Computed values

When PbCoP<sub>2</sub>O<sub>8</sub> (C2/m, No. 12) is calculated with r²SCAN+U, the energy separation to the next valence band of the same spin is 0.14 eV.
When RuKBr<sub>5</sub> (P-1, No. 2) is calculated with r²SCAN+rVV10, the energy separation to the next valence band of the same spin is 0.14 eV.
We ran r²SCAN+U on MoCrCa<sub>2</sub>O<sub>6</sub> (P2<sub>1</sub>/c, No. 14) and found that its energy separation to the next valence band of the same spin is 0.69 eV.
We ran r²SCAN+U on CaCoO<sub>5</sub>As (P2<sub>1</sub>2<sub>1</sub>2<sub>1</sub>, No. 19) and found that its energy separation to the next valence band of the same spin is 0.00 eV.